NbTi3Si4 (Pmmm, No. 47), (100) biaxial strain, ε = +1.5% by PET-MAD-S 1.6 (machine-learned potential) -> volume 15.1 Å³/atom
NbWTi2O8 (Cm, No. 8), (001) biaxial strain, ε = +0.5% by DFT (PBEsol) -> volume 12.4 Å³/atom
CoNi2Si6 (Immm), -1% biaxial strain in the (001) plane by DFT (PBEsol) -> volume 12.6 Å³/atom
NbNiSi (F-43m, No. 216), at 6 gigapascals by DFT (PBEsol) -> volume 14.4 Å³/atom